Calculated properties

| Crystal | Case | Method | Remark | ¹¹⁵In C_Q [MHz] |
|---|---|---|---|---|
| amorphous InGaZnO4 | In atom (bonded to 5 O; 3.93 Å from the defect) at interstitial H (charge +1; as a hydroxyl; nearest metals Ga at 2.3 Å, Zn at 2.4 Å, Zn at 2.6 Å, In at 2.8 Å and In at 2.8 Å) | LAK on r2SCAN geometries | such values missed their lab check, which had only other elements; a learned potential made the glass; includes a lasting rearrangement of the glass | 318 |